compound, space group, case, functional, density of states within about 0.4 eV of the Fermi energy [states/eV per atom]
intermetallic Pt9CuZn2, P4/mmm, "neutral Pt vacancy (site 1 of 4), 48-atom cell", r2SCAN+SOC, 0.751